{"formula": "Ru(0001)-p(2×2)-O (θ = 1/4, hcp sites)", "case": "surface Ru atom (bonded to 9 Ru, and to Cl of the adsorbate; 1.2 Å below the adsorbate-free surface's top heavy atom) beside intact adsorbed SiMe2Cl2, coverage 0.99 per nm²", "xc": "PBEsol ΔSCF on r2SCAN+rVV10 geometries", "remark": "its lab check passed, but had no case like this; at best metastable, as a reacted form is lower", "core-level Ru 3d5/2 binding energy (from the Fermi level, calibrated to one measured line) [eV]": 279.66, "core-level Ru 3d5/2 binding-energy shift (relative to the substrate's own line) [eV]": -0.34}